{"formula": "palladium (Pd)", "sg": "Fm-3m, cubic", "case": "N–vacancy complex", "xc": "r2SCAN+rVV10 on rescaled r2SCAN geometries", "remark": "not checked against measurements; run without spin, though r2SCAN would give the crystal moments", "base-10 logarithm of the number of vacancies per host atom needed to bind half of the nitrogen atoms at 100 °C": -5.2, "base-10 logarithm of the number of vacancies per host atom needed to bind half of the nitrogen atoms at 400 °C": -3.1, "base-10 logarithm of the number of vacancies per host atom needed to bind half of the nitrogen atoms at 800 °C": -2.1}
{"formula": "HF adsorbed on bare WC(0001), ending in W", "case": "coverage 1.14 per nm², intact", "xc": "r2SCAN+rVV10", "Bader net charge on the adsorbed molecule or its fragments [e]": -0.12, "ΔΦ [eV]": -0.03}
{"formula": "methylated amorphous SiO2 with 2.8 Si-CH3/nm² and 1.4 OH/nm² (model of SiOCH)", "case": "reaction OH* + CF3C2H4SH → C3H4F3S* + H2O, 1.45 nm² cell", "xc": "HSE06-D3(BJ)//r2SCAN+rVV10", "remark": "r2SCAN+rVV10 missed its lab check on barriers; one patch of a glass that a learned potential made; the slab may have a lower form", "activation barrier from the adsorbed state [eV]": 1.68, "E_TS relative to the separated reactants [eV]": 0.94}
{"formula": "tungsten silicide (WSi2)", "sg": "I4/mmm, tetragonal", "case": "point defect Ru_i", "xc": "RPBE on r2SCAN geometries", "remark": "not checked against measurements; may not be converged with the cell's size", "heat of solution of Ru from bulk ruthenium [eV]": 4.93}
{"formula": "gaseous AgCl(C2H4)", "case": "name: chloro(ethylene)silver", "xc": "ωB97M-V//ωB97X-D3(BJ)", "chlorine 3p content of the orbital vacated by vertical electron removal [%]": 91, "silver 4d content of the orbital vacated by vertical electron removal [%]": 8, "√⟨r²⟩ of the orbital emptied upon vertical ionization [Å]": 1.4}
{"formula": "RuAl(100) slab with one Nb atom substituted at the Ru site 1.3 Å below its Al-terminated surface", "xc": "BEEF-vdW on rescaled rev-vdW-DF2 geometries", "remark": "the same calculation in rev-vdW-DF2 missed its lab check on pure metals", "E_sub (Nb replacing Ru, solid Nb and Ru as references) [eV]": 1.52, "segregation energy E_seg with respect to the same type of site at a depth of 4.3 Å (negative if this site is favoured) [eV]": 0.99}
{"formula": "amorphous InGaZnO4 (cooled at 270 K/ps)", "case": "In atom (bonded to 5 O; 3.08 Å from the defect) at interstitial H (charge +1; as a hydroxyl; nearest metals Zn at 2.5 Å, Ga at 2.6 Å, In at 2.6 Å, Zn at 2.9 Å and In at 3.1 Å)", "xc": "LAK on r2SCAN geometries", "remark": "such values missed their lab check, which had only other elements; a learned potential made the glass", "quadrupole coupling constant C_Q of ¹¹⁵In [MHz]": 251}
{"formula": "a rearranged form of bare monoclinic HfO2(001), after adsorbing 2.8 HBr per nm²", "case": "1.05 nm² cell", "xc": "r2SCAN+rVV10", "remark": "from a provisional projection", "mean H-O ICOHP for added H bonded to 1 O [eV]": -9.06, "ICOBI_avg (H–O) for added H with 1 H–O bonds": 0.72}
{"formula": "InAs:Bi (F-43m, N_Bi = 2.8×10²⁰ cm⁻³, 1.56% of As sites)", "case": "periodic array of neutral dopants, at the undoped r2SCAN+rVV10 lattice, no spin-orbit coupling", "xc": "LAK on r2SCAN geometries", "remark": "not checked against measurements", "M_rms·V_cell for dopant scattering of electrons (q = 0.45 Å⁻¹, states 1.25 eV from E_c) [eV Å³]": 46}
{"formula": "amorphous In-Zn oxide (In:Zn = 1:3)", "case": "In atom (bonded to 5 O at 2.06 to 2.29 Å), defect-free, quenched sample 3", "xc": "LAK on r2SCAN geometries", "remark": "such values missed their lab check, which had only other elements; a learned potential made the glass", "quadrupole coupling constant C_Q of ¹¹⁵In [MHz]": -194}
{"formula": "gas-phase oxidative addition Rh(C2H4)2(acac) + H2 → RhH2(C2H4)2(acac)", "case": "acac: acetylacetonate", "xc": "ωB97X-D3(BJ)", "interatomic distance across the former H–H bond in the product [Å]": 2.07, "H–H Mayer bond order in the product (cleaved bond)": 0.00, "length of the new rhodium–hydrogen bond in the reaction product [Å]": 1.53, "BO_Mayer(Rh–H) of the new bond in the product": 0.87, "Hirshfeld charge on Rh in the product [e]": 0.38}
{"formula": "gas-phase dissociative electron attachment e⁻ + Si(NH2)(OMe) → Si(NH2) + OCH3⁻", "xc": "CCSD(T)//ωB97X-D3(BJ)", "remark": "not checked against measurements", "thermodynamic energy threshold E_thr at 0 K [eV]": 3.10}
{"formula": "gas-phase ion-pair formation e⁻ + Zr(NMe2)(OH)2 → Zr(NMe2)(OH)⁺ + OH⁻ + e⁻", "xc": "r2SCAN-D4//ωB97X-D3(BJ)", "remark": "not checked against measurements", "thermodynamic energy threshold E_thr at 0 K [eV]": 9.60}
{"formula": "MFM capacitor at V = 0 (film: Pca21 HfO2 (001), both electrodes: IrO2 (100) with O termination)", "case": "8 cation planes thick, rutile IrO2 strained to fit the film, abrupt single-domain model, polarization counted from cubic fluorite, at the interface that the polarization points away from", "xc": "r2SCAN+rVV10", "remark": "not checked against measurements; the electrode is strained by up to 5.1%; the film became distorted at an interface; the film reconstructed here", "2D density of O(film)···Ir(electrode) close contacts [per nm²]": 7.6, "minimum distance between O in the film and Ir in the electrode [Å]": 1.86, "avg. contact length, film O to electrode Ir [Å]": 1.95, "2D density of Hf(film)···O(electrode) close contacts [per nm²]": 11.5, "minimum distance between Hf in the film and O in the electrode [Å]": 2.12, "avg. contact length, film Hf to electrode O [Å]": 2.37}
{"formula": "anion-substituted WZ Zn0.67Mg0.33O ([S] = 2.08% of anions)", "case": "stress-free, one quasi-random Zn32Mg16O47S cell, single domain", "xc": "DFT-LDA", "remark": "not checked against measurements", "C11 [GPa]": 210, "C12 [GPa]": 126, "C13 [GPa]": 112, "C33 [GPa]": 202, "C44 [GPa]": 42}
{"formula": "interstitial O near the interface of amorphous HfO2 on amorphous SiO2", "case": "0.3 Å into the amorphous HfO2 from interface 2, bonded to 2 O at charge +2, bonded to 1 Hf + 1 Si at charge -2, Fermi level at the VBM of amorphous HfO2, against O2 molecules", "xc": "r²SCAN", "remark": "one site in one model; includes a wider rearrangement of the stack; not converged with the cell's size; its depth differs with its charge; not checked against measurements", "E^f (q = -2) [eV]": 2.13}